DFT results

Calculations on the (1 1 0) face of Ru2Pt2NiAl5 in P4/mmm, tetragonal (8.6 Å film) with r2SCAN meta-GGA yield a mean nearest-neighbour (NN) spacing of 2.507 Å, a film thickness (nucleus to nucleus) of 6.560 Å and a shortest interatomic distance of 2.411 Å.
With N12, we obtain for neutral N_i in CuIn4 in C2/m, monoclinic (30-atom cell, In-rich) (remark: doubtful: it includes the strain energy of another functional's geometry) an energy of formation of 1.0 eV.
With GGA-PBEsol, we obtain for the (1 1 0) face of full-Heusler MnPd2Sn (6.7 Å film) a workfunction of 4.6 eV.
Calculations on the (0 0 1) face of SrOsO3 in C2/m, monoclinic (16.4 Å film) with HSE06 hybrid DFT yield an electron affinity of 4.4 eV.
With HSE06 hybrid DFT, we obtain for the (11-20) surface of MgZrSe2 in P63/mmc (9.3 Å film) an ionization energy of 3.6 eV.
With r2SCAN meta-GGA, we obtain for Rb2TeCl2Br4 in I4/m, tetragonal a calculated smallest direct gap of 2.570 eV.
Calculations on N_Te (site 2 of 2) in ScTe in P63/mmc, hexagonal (1 in 16) with r²SCAN+SOC yield a mean density of states in a window of roughly ±0.4 eV centred on E_F of 0.627 states/eV per atom.
With HSE06 hybrid DFT, we obtain for the (001) surface of KInGe2O6 in C2/c (5.4 Å film) a calculated smallest direct gap of 2.597 eV.
With r2SCAN meta-GGA, we obtain for the (1 0 0) face of Rb2PbO3 in Pnma, orthorhombic (9.1 Å film) a surface energy σ of 1.0 J m-2.
Calculations on BaIr2B2 in I4/mmm, tetragonal with r2SCAN meta-GGA yield a mean density of states in a window of roughly ±0.2 eV centred on E_F of 0.233 states/eV per atom.
With r²SCAN+SOC, we obtain for the (1 0 0) face of Ta2Ge in Pnma, orthorhombic (13.6 Å film) a mean density of states in a window of roughly ±0.2 eV centred on E_F of 0.471 states/eV per atom.
Calculations on Li_Mg in pyrite-type MgO2 (1 in 16) with r²SCAN+D3(BJ)-ATM yield a substitution energy E_sub of 3.6 eV.
With HISS, we obtain for a (110)-oriented slab of FeSi (about 14 Å thick, with Os for the outermost Fe) a calculated VBM–CBM gap of 0.0 eV.
Calculations on the (1 1 0) face of Mg3Sc4Hf in P4/mmm, tetragonal (11.4 Å film) with HSE06 hybrid DFT (remark: doubtful: it includes the strain energy of another functional's geometry) yield a surface energy σ of 1.2 J m-2.
With GGA-PBEsol, we obtain for neutral V_Li in argyrodite Li6PO5Cl (52-atom cell, from the pure elements) an energy of formation of 4.7 eV.
With r2SCAN meta-GGA, we obtain for Ag_Cr in C11b Cr2Al (1 in 18) an a-axis lattice constant of 2.932 Å, a lattice constant c of 8.759 Å, an average distance from the dopant site to its 4 nearest neighbors of 2.528 Å and a lattice volume change on a per-atom basis of 1.653 %.
Calculations on beta-V2O5 in P21/m with r²SCAN0 yield a calculated widest gap in the density of states around E_F of 3.902 eV and a calculated HOMO-LUMO energy gap ΔE_HL of 3.902 eV. As measured, V2O5 (Pmmn) has a band gap of 2.1 eV.
With r²SCAN+D3(BJ), we obtain for a 2D sheet of C3NH5Br in P-1, triclinic (1 layer) a calculated VBM–CBM gap of 4.2 eV.
Calculations on a (001)-oriented slab of Fe2Pt (about 11 Å thick, with Co for the outermost Fe) with GGA-PBEsol yield a mean density of states in a window of roughly ±0.2 eV centred on E_F of 0.910 states/eV per atom, a DOS spin polarization near E_F of -45.50 % and a maximum local spin moment of 2.822 μB.
Calculations on Sn_Al (12-fold site) in Ir5Al6 in C2/m, monoclinic (1 in 18) with GAM (remark: doubtful: it includes the strain energy of another functional's geometry) yield a substitution energy E_sub of 0.9 eV.
Calculations on Mg8N4H3F in R-3m, rhombohedral with optB88-vdW (remark: doubtful: it includes the strain energy of another functional's geometry) yield a formation enthalpy of -1.1 eV atom⁻¹.
Calculations on the (100) surface of Ba2Sr6Ca in C2/m (6.2 Å film) with r2SCAN meta-GGA (remark: doubtful) yield a mean density of states in a window of roughly ±0.2 eV centred on E_F of 1.915 states/eV per atom.
With HSE06 hybrid DFT, we obtain for neutral V_Al (5-fold site) in La2CuGa4Al3 in P-4m2, tetragonal (30-atom cell, from the pure elements) (remark: doubtful: it includes the strain energy of another functional's geometry) an energy of formation of 0.2 eV.
Calculations on neutral V_Ge (5-fold site) in Zr3Ge3N8 in Imm2, orthorhombic (28-atom cell) with DD-r²SCANH yield a calculated widest gap in the density of states around E_F of 2.192 eV and a calculated HOMO-LUMO energy gap ΔE_HL of 2.192 eV.
With GGA-PBEsol, we obtain for PdTl2Br2Cl4 in I4/mmm a m_e* of 0.46 m_e.
With r2SCAN meta-GGA, we obtain for the (0 0 1) face of FeAl in Imma, orthorhombic (12.2 Å film) a workfunction of 4.4 eV.
With PET-OMAD-S (machine-learned potential), we obtain for Cl_As in chalcopyrite CdSiAs2 (1 in 16) a substitution energy E_sub of 0.3 eV.
With GGA-PBEsol, we obtain for As substituting for Te (next to 4 Pb and 2 Sn) in Pb3SnSe2Te2 in P1 (1 in 8) a calculated HOMO-LUMO energy gap ΔE_HL of 0.000 eV.
With r2SCAN meta-GGA, we obtain for Cu_Fe in Fe3Al2Ge in P63/mmc, hexagonal (1 in 18) an a-axis lattice constant of 4.879 Å, a lattice constant c of 7.553 Å, an average distance from the dopant site to its 12 nearest neighbors of 2.635 Å and a lattice volume change on a per-atom basis of 0.178 %.
Calculations on neutral Co_Ga (site 3 of 3) in Fe3Co2Ga3 in R3m, rhombohedral (48-atom cell, from the pure elements) with r2SCAN meta-GGA (remark: doubtful: the cells may be in different spin or electronic states, so their differences needn't come from the stated change) yield an energy of formation of 0.9 eV.
Calculations on Mg substituting for Se (site 3 of 3) in HfSe3 in P21/m (1 in 24) with r²SCAN+rVV10 yield a substitution energy E_sub of 2.2 eV.
Calculations on a 2D sheet of Ti2SbTe2 in R-3m, rhombohedral (1 layer) with r²SCAN+SOC yield a mean density of states in a window of roughly ±0.2 eV centred on E_F of 0.599 states/eV per atom.